DFT results

bixbyite In₂O₃, Mo replacing In, charge +2, spin 1/2, on the In site with 6 O at a mean 2.19 Å, about C2 symmetry, nucleus: In with 6 O at 2.11 to 2.29 Å, 3.39 Å from the atom with the most spin, mean of 2 alike by PBEsol on HSE06 geometries (remark: the isotropic part lacks core polarization) -> A_iso(¹¹⁵In) 393 MHz, ¹¹⁵In dipolar hyperfine coupling T (A∥ = A_iso + 2T) 5.37 MHz
amorphous Ga-Zn oxide (Ga:Zn = 1:1), Zn atom (bonded to 4 O at 1.92 to 1.98 Å), defect-free, quenched sample 8 by LAK on r2SCAN geometries (remark: such values missed their lab check; a learned potential made the glass) -> C_Q(⁶⁷Zn) 14.2 MHz
zincblende BP in F4̄3m, Sr replacing B by hybrid DFT (HSE06) (remark: not converged with the cell's size; unreliable, as a larger cell changes the relaxation energy greatly; not checked against measurements) -> relaxation energy for hole capture in charge state -1 0.17 eV, mean phonon energy ħω for hole capture at q = -1 53 meV
TiZrPb₂O₆ in R3m, Ag replacing Zr by DD-RSH-CAM -> d_NN(Ag–O) at q = +4 2.02 Å, Ag displacement from the ideal lattice site, charge state +4 0.24 Å, d_NN(Ag–O) at q = +3 1.96 Å, Ag displacement from the ideal lattice site, charge state +3 0.35 Å, d_NN(Ag–O) at q = +2 1.95 Å, Ag displacement from the ideal lattice site, charge state +2 0.24 Å
hydroxylated monoclinic HfO₂(1̄11) with 2.3×10¹⁴ cm⁻² terminal and 2.3×10¹⁴ cm⁻² bridging OH groups, reaction O-H* + SiMe3(NHSiMe3) → O-SiMe3* + SiMe3(NH2) (first ligand exchange), lateral cell area of 1.31 nm² by r2SCAN+rVV10 (remark: this method missed its lab check on barriers; a higher saddle may lie on the way; other bonds change too; the barrier may be largely the molecule's release from another site) -> TS energy vs. separated reactants -0.43 eV, reverse barrier height with respect to the products in their adsorbed state 1.78 eV, overall energy barrier including desorption (largest rise from any state to a later one) 1.29 eV
β-Si₃N₄ (0001) with surface densities of 6.0 nm⁻² for OH and 6.0 nm⁻² for NH, C atom (in C11H24N3Zr; bonded to H, 2 C and Zr; one of 5 alike) of reacted ZrCp(NMe2)3 (turned into C11H24N3Zr (with H from the slab, on O)), adsorbed at a surface density of 0.67 × 10¹⁴ per cm² by r2SCAN ΔSCF on r2SCAN+rVV10 geometries (remark: its lab check passed, but had no case like this; the surface is metastable, as it has a lower form; other products may be lower) -> C 1s BE (vs. E_vac of the adsorbate-free surface, one-point calibration to experiment) 289.80 eV
SWSe/SeWS bilayer of Janus WSSe in the AbA BcB configuration, ε_biaxial = -2%, registry given bottom first, anions in caps by rev-vdW-DF2 (remark: not checked against measurements) -> VBM energy with the top-side vacuum level set to zero -5.947 eV, E_C − E_vac,top -4.516 eV
additional aluminum atom in the amorphous HfAl₂O₅ matrix, q = +3, E_F = E_g/2 above the VBM, average of the lowest-energy sites of all cells by PBEsol on r2SCAN geometries (remark: not checked against measurements; a learned potential made the glass; the glass settled further in some cells) -> E_sol (ref. bulk Al) -3.05 eV, solution energy relative to a free Al atom -6.86 eV
alpha-GaN, complex of B replacing Ga and a N interstitial, defect charge +1, Cs point symmetry by HSE06 at r2SCAN's lattice -> bond length r(N–N) in the defect center 1.261 Å, ⟨d(B–N)⟩ over 4 N neighbors of the defect B 1.619 Å
one H atom on free-standing monolayer 1H-MoS2 with one S vacancy in the upper face, where it lands from above by rev-vdW-DF2 on r2SCAN+rVV10 geometries -> total magnetization 1 μ_B
single Mo adatom on the Al(111) surface alloy with 25 at.% Mn in the outermost layer by transition-state theory on PBEsol (remark: not checked against measurements; the adatom is metastable, as it's lower once it enters or rearranges the surface; the adatom is partly embedded, or the surface buckles under it; the added element's arrangement is assumed; the prefactor is assumed, and may be tenfold off) -> single-path rate of place exchange between adatom and surface atom at 25 °C 1.2e+08 s⁻¹, single-path rate of place exchange between adatom and surface atom at 100 °C 1.4e+09 s⁻¹, single-path rate of place exchange between adatom and surface atom at 250 °C 2.3e+10 s⁻¹, single-path rate of place exchange between adatom and surface atom at 400 °C 1.2e+11 s⁻¹
the reaction CH2CCH2O* → CHCCH2O* + H* on Co(0001) by harmonic transition-state theory on optB88-vdW//rev-vdW-DF2 (remark: the same calculation in rev-vdW-DF2 missed its lab check on barriers) -> log₁₀ of the forward rate constant k_f (s⁻¹) at 200 °C 10.0, log₁₀ of the forward rate constant k_f (s⁻¹) at 300 °C 10.5, log₁₀ of the forward rate constant k_f (s⁻¹) at 400 °C 10.8, base-10 logarithm of the per-site reverse rate constant in s⁻¹ at 300 °C and unit coverages 5.2